Simulation summary

Crystal & Case & Functional & Remark & Result \\
\hline
Ti(NH$_{2}$)$_{3}$I + NH$_{3}$ → Ti(NH$_{2}$)$_{4}$ + HI (gas-phase protonolysis) & - & PW6B95-D3(BJ)//ωB97X-D3(BJ) & the same calculation in ωB97M-V missed its lab check on transition metals' reaction enthalpies & ΔH$_{rxn}$ at 298 K 96.2 kJ/mol \\
abstraction by Br in the gas phase, Al(CH$_{3}$CH(CH$_{3}$)O)(CH$_{3}$)$_{2}$ + Br → Al(CH$_{3}$C(CH$_{3}$)O)(CH$_{3}$)$_{2}$ + HBr & - & PBE0-D3(BJ)//ωB97X-D3(BJ) & - & ΔH$_{rxn}$ at 298 K 9.3 kJ/mol \\
gas-phase reaction MoOCl4 + Si(OH)(CH3)(OSiH3)2 → Mo(OSi(CH3)(OSiH3)2)(OH)Cl4 & second reactant: a molecular model of a silanol beside a methyl; surface modeled: a low-k organosilicate & ωB97M-V//ωB97X-D3(BJ) & not checked against measurements & ΔH$_{rxn}$ at 298 K 21.0 kJ/mol; reaction Gibbs energy Δ$_{r}$G at 100 °C and 1 bar 97.9 kJ/mol; reaction Gibbs energy Δ$_{r}$G at 200 °C and 1 bar 118.7 kJ/mol; reaction Gibbs energy Δ$_{r}$G at 300 °C and 1 bar 139.4 kJ/mol; reaction Gibbs energy Δ$_{r}$G at 400 °C and 1 bar 159.9 kJ/mol \\
vapor-phase conversion of Al(CH$_{3}$)$_{2}$Cl to Al((CH$_{3}$)$_{3}$CNH)(CH$_{3}$)Cl by protonolysis with (CH$_{3}$)$_{3}$CNH$_{2}$ (byproduct CH$_{4}$) & - & PW6B95-D3(BJ)//ωB97X-D3(BJ) & - & ΔH$_{rxn}$ at 298 K -96.5 kJ/mol \\